KFeF3 [Pm-3m] by r2SCAN -> largest atomic magnetic moment 3.38 μ_B, magnetic polarization J 0.00 T, FM stabilisation energy against the most favourable competing order -80 meV per magnetic atom [measured: ordered moment 4.4 μB (perovskite, for Fe, neutron diffraction)]
cubic CmB3C3 [Pm-3n, cubic] by r2SCAN -> largest atomic magnetic moment 6.54 μ_B, magnetic polarization J 0.00 T, FM stabilisation energy against the most favourable competing order -10 meV per magnetic atom
UNiRuSi2 [P4/nmm] by r2SCAN -> largest atomic magnetic moment 2.21 μ_B, magnetic polarization J 0.00 T, abs(P(E_F)) 0.0 %, FM stabilisation energy against the most favourable competing order -37.6 meV per magnetic atom
scheelite-type CrYO4 by r2SCAN (remark: the magnetic order is undecided) -> largest atomic magnetic moment 0.78 μ_B, magnetic polarization J 0.17 T, abs(P(E_F)) 100 %, FM stabilisation energy against the most favourable competing order 1 meV per magnetic atom
Cs2MnCrO4 [I-4] by r2SCAN -> largest atomic magnetic moment 3.82 μ_B, magnetic polarization J 0.23 T
Sr2MnUO6 [Fm-3m] by r2SCAN+U -> largest atomic magnetic moment 4.06 μ_B, magnetic polarization J 0.40 T, FM stabilisation energy against the most favourable competing order 2 meV per magnetic atom
Mn3Co4Ge [I4/mmm] by r2SCAN -> largest atomic magnetic moment 3.09 μ_B, magnetic polarization J 1.65 T, abs(P(E_F)) 91 %, FM stabilisation energy against the most favourable competing order 105 meV per magnetic atom
tetragonal NiBeCl [P4/nmm, tetragonal] by r2SCAN+rVV10 (remark: the magnetic order is undecided) -> largest atomic magnetic moment 0.27 μ_B, magnetic polarization J 0.05 T, abs(P(E_F)) 44 %, FM stabilisation energy against the most favourable competing order 0.0 meV per magnetic atom
tetragonal CrAsO4 [I41md, tetragonal] by PBE0 -> largest atomic magnetic moment 2.37 μ_B, magnetic polarization J 0.00 T, FM stabilisation energy against the most favourable competing order -12 meV per magnetic atom
tetragonal Fe2Co2Sr5O11 [I4/mmm, tetragonal] by r2SCAN -> largest atomic magnetic moment 3.53 μ_B, magnetic polarization J 0.00 T, FM stabilisation energy against the most favourable competing order -311 meV per magnetic atom
orthorhombic Co2KF6 [Pmn21, orthorhombic] by r2SCAN+U -> largest atomic magnetic moment 3.06 μ_B, magnetic polarization J 0.09 T, FM stabilisation energy against the most favourable competing order -105 meV per magnetic atom
monoclinic Ni2Li3O5 [C2/m, monoclinic] by r2SCAN -> largest atomic magnetic moment 0.82 μ_B, magnetic polarization J 0.00 T, FM stabilisation energy against the most favourable competing order -1 meV per magnetic atom